r2SCAN gives NdThOs3Si3 (P4/nmm) (plane: (0 0 1), along: 1 0 0) a peak shear stress of the perfect crystal on (001) along the a axis of 4.5 GPa.